Simulation summary

Calculations on Co4Hf3Sc (space group Pmmm) with DFT-r2SCAN yield a shear elastic modulus of 82.3 GPa, a Young's modulus (Y) of 207 GPa, a lateral contraction ratio ν of 0.26, a ρ of 10.7 g cm⁻³, a K of 142 GPa and a universal elastic anisotropy index of 0.01.
Calculations on Na2Cu7O14Se4Cl4 (space group P-1) with r2SCAN+U yield an E_form of -1.04 eV per atom.
Calculations on Ba2RhPtZn6 (space group Fm-3m) with DFT-r2SCAN yield an ε_2 at 3 eV excluding the intraband (Drude) term of 15 and an ε_2 at 5 eV excluding the intraband (Drude) term of 6.6.
Calculations on Y6SbAs2Se3 (space group C2/m) with r2SCAN+rVV10 yield an ε_1 at 633 nm of 4.2 and an absorptive part ε_2 of the complex permittivity for 633 nm light of 2.6.